ordered PtIn₁.₅Al₀.₅ (No. 65)
functional: PBE
D(E) averaged from about 0.4 eV below to about 0.4 eV above EF: 0.391 states/eV per atom

PbCdS₂ (No. 140), under 3 GPa pressure
functional: PBE
volume: 22.0 Å^3/atom